Calculated properties

[r2SCAN meta-GGA] In-Ga-Zn oxide (amorphous, 1:3:2 metal atomic ratio), In atom (with a share of the trapped electrons; neighbours O at 2.05, 2.19 and 2.27 Å; nearest metal In at 2.91 Å; 1.8 Å from the defect) at an O vacancy with one H 2.5 Å away (charge -1; as H on metal; the missing O was bonded to 2 In, 1 Ga and 1 Zn; the metals nearest to the vacant site are In at 1.8 Å, In at 1.9 Å, Ga at 2.3 Å, Zn at 2.5 Å and Zn at 3.7 Å) (remark: a learned potential made the glass; metals trap two of the electrons, and in HSE06 such forms are almost never as stable as charge +1): excess s-electron population in the atomic sphere over that of the same atom in the absence of the defect = 0.17
[rev-vdW-DF2] the transition state for diffusion of H into the stepped Rh(211) surface, the most weakly bound atom of an adsorbed layer of 9.9 H atoms/nm² (7 per cell), with the others left on the surface, between its most stable site on the surface and that up to 2.15 Å deep (remark: the saddle leads to a state with another adatom moved): largest shift in a host atom's position caused by all hydrogen atoms in the cell = 0.20 Å, substrate distortion energy E_dist per cell from all hydrogen atoms combined = 0.37 eV
[optB88-vdW//rev-vdW-DF2] surface reaction MoO2I2_ads → MoO2I_ads + I_ads on Mo(110) with 14.3 × 10¹⁴ cm⁻² of preadsorbed Zn, slab area 1.12 × 10⁻¹⁴ cm² per cell (remark: the same calculation in rev-vdW-DF2 missed its lab check on clean surfaces' barriers): ETS − E(gas-phase reactant) = -1.70 eV, change in apparent activation energy relative to the clean surface, both measured from the gas phase = 4.15 eV
[r2SCAN+rVV10] adsorbed gold cluster of 4 atoms on single-layer MoTe2, lowest-energy 3D or upright configuration: shortest Au-Au distance in the cluster = 2.52 Å, nearest-neighbor distance to a surface Te atom = 2.53 Å, Σq_Bader over the cluster atoms = -0.52 e, cluster net spin magnetic moment from Hirshfeld analysis = 0.0 μB, adhesion energy relative to the free cluster frozen in its supported geometry (positive = bound) = 2.98 eV
[r2SCAN meta-GGA] TiTaN2 [No. 141], diffusion of interstitial H, highest saddle point for diffusion in the (001) plane, H coordinated by 1 N (remark: the real crystal is probably full of vacancies, unlike this ideal one; rough, from a coarse k-mesh): relaxation volume ΔV_rel = 4.9 Å3
[PBEsol on r2SCAN geometries] V on Ta's site in amorphous Ru37Ta37N26, mean over sites (remark: not checked against measurements; a learned potential made the glass; only 2 sites gave a value): substitutional formation energy referenced to bulk V and bulk Ta = 0.37 eV
[HSE06 hybrid DFT] monoclinic ZrO2, Sc-for-Zr substitution next to a Cl-for-O substitution, charge -1, spin 1/2, on the O site with 3 Zr at a mean 2.09 Å, about C1 symmetry, nucleus: O with 4 Zr at 2.11 to 2.30 Å, 2.11 Å from the atom with the most spin: ¹⁷O hyperfine coupling (Axx + Ayy + Azz)/3 = 1.52 MHz, ¹⁷O anisotropic hfi parameter (A∥ − a)/2 = -6.61 MHz, oxygen-17 quadrupole coupling constant (QCC) = -0.39 MHz, EFG asymmetry parameter η = 0.36, local spin population from Voronoi analysis = 0.072 electrons, PAW-sphere p spin population of the atom = 0.015 electrons
[rev-vdW-DF2] reaction Al(Me-amd)(CH3)2* → Al(Me-amd)(CH3)* + CH3* on Al/Cu-terminated θ-CuAl2(101), Me-amd: N,N'-dimethylacetamidinate (remark: this method missed its lab check): activation barrier relative to the adsorbed reactant = 0.25 eV, ETS − E(gas-phase reactant) = -1.12 eV